At the r2SCAN+rVV10 level, Se2 Te1 (C2) shows a lattice thermal conductivity along the most conductive direction at 300 K (BTE, r2SCAN) of 3.66 W/m-K.

According to r2SCAN+rVV10, Ba3In2P4 (C2/c) has a lattice thermal conductivity along the most conductive direction at 300 K (BTE, r2SCAN) of 1.71 W/m-K.

According to DFT-r2SCAN, PdSe2 (C2/c) has a lattice thermal conductivity along the most conductive direction at 300 K (BTE, r2SCAN) of 11.47 W/m-K and a κL(isotopically pure)/κL(natural) − 1 (r2SCAN, 300 K) of 4.2 %.

According to DFT-r2SCAN, Bi1 La3 S6 (P21/m) (temperature: 300) has a lattice thermal conductivity along the most conductive direction at 300 K (BTE, r2SCAN) of 1.55 W/m-K, a mean κ_lat at 300 K with no phonon–isotope scattering (r2SCAN phonon BTE) of 1.08 W/m-K, a fractional four-phonon contribution to the inverse lifetime of heat-carrying phonons at 300 K from Boltzmann transport theory at the r2SCAN level of 15.4 %, a mean free path above which phonons carry half of the heat at 300 K (Boltzmann transport, r²SCAN) of 5.4 nm, a lattice contribution to the thermal conductivity along a at 300 K (Boltzmann transport, r2SCAN functional) of 0.89 W/m-K and a κ_lat,b (300 K, BTE, r2SCAN) of 1.55 W/m-K.